Computed values

crystal & symmetry & system & method & remark & result \\
\hline
A15 Cr3Ge & - & Pd on the Ge site (Pd_Ge), x_Pd = 25% & LAK & - & near-Fermi-level density of states (DOS, window half-width ≈ 0.4 eV) 0.795 states/eV per atom \\
TaW3S2Se6 & P3m1 & - & rMS-RPBEl & - & near-Fermi-level density of states (DOS, window half-width ≈ 0.4 eV) 0.200 states/eV per atom \\
Ca2FeIrO6 & C2/m & neutral Fe vacancy defect (Vac_Fe), supercell of 40 atoms & HSE & not the ground state & near-Fermi-level density of states (DOS, window half-width ≈ 0.4 eV) 0.089 states/eV per atom; spin polarization near the Fermi level 44.17 %; total magnetic moment per cell 23.37 Bohr magnetons; maximum local spin moment 4.122 Bohr magnetons \\
Ta3PbS6 & P6_3/mcm & - & rev-vdW-DF2 & - & near-Fermi-level density of states (DOS, window half-width ≈ 0.4 eV) 0.317 states/eV per atom \\
α-TiAu & - & Cd on the Au site (Cd_Au), 1 of 16 replaced & MS0 & - & near-Fermi-level density of states (DOS, window half-width ≈ 0.4 eV) 0.519 states/eV per atom \\
Sn3Ge3Si & Cm & neutral Sn vacancy defect (Vac_Sn) (site 5 of 6), supercell of 42 atoms & rev-vdW-DF2 & - & near-Fermi-level density of states (DOS, window half-width ≈ 0.4 eV) 0.208 states/eV per atom \\
LaTa2Ir2 & I4/mmm & neutral La vacancy defect (Vac_La), supercell of 25 atoms & optB88-vdW & - & near-Fermi-level density of states (DOS, window half-width ≈ 0.4 eV) 0.620 states/eV per atom \\
TiMo3S7Se & Pm & As on the S site (As_S) (site 6 of 7), 1 of 28 replaced & GFN1-xTB (tight binding) & - & near-Fermi-level density of states (DOS, window half-width ≈ 0.4 eV) 0.449 states/eV per atom \\